First-principles data

When MnNa₅O₅ (C2/c) (no spin) is calculated with HSE06 (remark: doubtful: it includes the strain energy of another functional's geometry), the E − E_FM (FM-initialized reference) is 1856 meV per Mn atom. We ran PW91 on Zn₂MnLa (P4/mmm) (spins alternating (001) planes) (remark: doubtful: it includes the strain energy of another functional's geometry) and found that its E − E_FM (FM-initialized reference) is 1.08 meV per Mn atom. We ran LDA on MnB₄ (Immm) (spins alternating (001) planes) (remark: doubtful: it includes the strain energy of another functional's geometry) and found that its E − E_FM (FM-initialized reference) is -1.73 meV per Mn atom. We ran LDA on MnPtAs (F-43m) (no spin) (remark: doubtful: it includes the strain energy of another functional's geometry) and found that its E − E_FM (FM-initialized reference) is 1403 meV per Mn atom. We ran PBE on MnSbO3 (C2/c) (no spin) and found that its E − E_FM (FM-initialized reference) is 1410 meV per Mn atom. We ran rSCAN on Mn₂SeSO₈ (Amm2) (no spin) (remark: doubtful: it includes the strain energy of another functional's geometry) and found that its E − E_FM (FM-initialized reference) is 2467 meV per Mn atom. When MnPBr (Pca21) (no spin) is calculated with PBE, the E − E_FM (FM-initialized reference) is 314.9 meV per Mn atom. When InMn₆Sb (P-6m2) (spins alternating (0001) planes) is calculated with PW91 (remark: doubtful: it includes the strain energy of another functional's geometry), the E − E_FM (FM-initialized reference) is -38.70 meV per Mn atom. We ran LDA on MnLaSi (P4/nmm) (spins alternating (100) planes) (remark: doubtful: it includes the strain energy of another functional's geometry) and found that its E − E_FM (FM-initialized reference) is 111.5 meV per Mn atom. When cubic MnKF₃ (spins alternating (111) planes) is calculated with PBE (remark: doubtful: it includes the strain energy of another functional's geometry), the E − E_FM (FM-initialized reference) is -51.13 meV per Mn atom. When MnSrO₃ (P6₃/mmc) (no spin) is calculated with RPBE (remark: doubtful: it includes the strain energy of another functional's geometry), the E − E_FM (FM-initialized reference) is 795.9 meV per Mn atom. When MnSe (F-43m) (no spin) is calculated with PBE (remark: doubtful: it includes the strain energy of another functional's geometry), the E − E_FM (FM-initialized reference) is 917.8 meV per Mn atom. When Mn₂YGeC (Cmcm) (no spin) is calculated with LDA (remark: doubtful: it includes the strain energy of another functional's geometry), the E − E_FM (FM-initialized reference) is -0.07 meV per Mn atom. When MnLa₃Br₃ (Pm-3m) (no spin) is calculated with PBE (remark: doubtful), the E − E_FM (FM-initialized reference) is 299.3 meV per Mn atom. When NiAs-type MnSb (P63/mmc) (no spin) is calculated with PBE (remark: doubtful), the E − E_FM (FM-initialized reference) is 335.8 meV per Mn atom. We ran r²SCAN on hübnerite (WMnO₄) (spins alternating (001) planes) (remark: doubtful: it includes the strain energy of another functional's geometry) and found that its E − E_FM (FM-initialized reference) is -2.36 meV per Mn atom. When Mn₂Cd₃Te₅ (R-3m) (no spin) is calculated with PBE (remark: doubtful: it includes the strain energy of another functional's geometry), the E − E_FM (FM-initialized reference) is 1579 meV per Mn atom. When Sn₆Mn₆Sc (P6/mmm) (spins alternating (0001) planes) is calculated with optB86b-vdW (remark: doubtful: it includes the strain energy of another functional's geometry), the E − E_FM (FM-initialized reference) is 57.33 meV per Mn atom. When Mn2NCl (P3m1) (no spin) is calculated with revTPSS (remark: doubtful: it includes the strain energy of another functional's geometry), the E − E_FM (FM-initialized reference) is 510.0 meV per Mn atom. We ran LDA on HgMn₂S₃ (Imm2) (spins alternating (001) planes) (remark: doubtful: it includes the strain energy of another functional's geometry) and found that its E − E_FM (FM-initialized reference) is -279.6 meV per Mn atom. When ordered MnS₀.₅Se₀.₅ (R-3m) (no spin) is calculated with RPBE (remark: doubtful: it includes the strain energy of another functional's geometry), the E − E_FM (FM-initialized reference) is 974.9 meV per Mn atom. When Bi₂Mn₃Zr₃ (R32) (no spin) is calculated with LDA (VWN) (remark: doubtful: it includes the strain energy of another functional's geometry), the E − E_FM (FM-initialized reference) is -63.76 meV per Mn atom. When Ga₂Mn₃Lu₃Si (P-6) (no spin) is calculated with PW91 (remark: doubtful: it includes the strain energy of another functional's geometry), the E − E_FM (FM-initialized reference) is 367.5 meV per Mn atom. When AlMn₃C (Pm-3m) (no spin) is calculated with PBEsol (remark: doubtful: it includes the strain energy of another functional's geometry), the E − E_FM (FM-initialized reference) is 119.6 meV per Mn atom.